{"compound": "amorphous InGaZnO4", "system": "O atom (bonded to 2 In, 1 Ga and 1 Zn; 3.29 Å from the defect) at an O vacancy holding two H (charge 0; as two H on metals; the missing O was bonded to 2 In, 1 Ga and 1 Zn; nearest metals Ga at 2.1 Å, In at 2.2 Å, Zn at 2.3 Å, In at 2.5 Å and Zn at 3.2 Å)", "method": "r2SCAN meta-GGA", "remark": "not checked against measurements; a learned potential made the glass; with the core hole its sign may differ", "initial-state chemical shift of the O 1s binding energy from its mean in the defect-free film [eV]": 0.19, "O 1s BE shift (initial state only, same atom, defective minus pristine) [eV]": -0.03}